Simulation summary

Q: What does PBEsol on HSE06 geometries give for $\mathrm{Sc_{Al}}$-$\mathrm{Zr_{Al}}$ in AlN (charge 0, spin 1/2, about C1 symmetry, nucleus: Al with 4 N at 1.84 to 1.91 Å, 5.35 Å from the atom with the most spin)?
A: The aluminum-27 nuclear quadrupole coupling eQV_zz/h is 2.94 MHz and the atomic spin population (Voronoi partitioning) is 0.005 electrons.